DFT results

HSE06 with spin-orbit coupling where it matters, at 300 K gives Ba1 Nb2 O6 (#51) a density-of-states mass of the electrons in HSE06 of 1.98 mₑ. HSE06 with spin-orbit coupling where it matters, at 300 K predicts that Ca2 O8 Sn3 (#12) has a density-of-states mass of the electrons in HSE06 of 0.38 mₑ. HSE06 with spin-orbit coupling where it matters, at 300 K predicts that double perovskite Sr$_2$ZnMoO$_6$ (#87) has a density-of-states mass of the electrons in HSE06 of 3.20 mₑ. HSE06 with spin-orbit coupling where it matters, at 300 K gives Mg2 Sb2 Sr1 (#164) (carriers: electrons) a density-of-states mass of the electrons in HSE06 of 1.06 mₑ. HSE06 with spin-orbit coupling where it matters, at 300 K gives pyrochlore La$_2$Sn$_2$O$_7$ a density-of-states mass of the electrons in HSE06 of 0.35 mₑ. HSE06 with spin-orbit coupling where it matters, at 300 K predicts that orthorhombic ZnSiN$_2$ has a density-of-states mass of the electrons in HSE06 of 0.35 mₑ. HSE06 with spin-orbit coupling where it matters, at 300 K predicts that Al1 As1 O3 (#148) has a density-of-states mass of the electrons in HSE06 of 4.88 mₑ. HSE06 with spin-orbit coupling where it matters, at 300 K predicts that Ba1 Ca1 O6 Ti2 (#123) has a density-of-states mass of the electrons in HSE06 of 1.69 mₑ.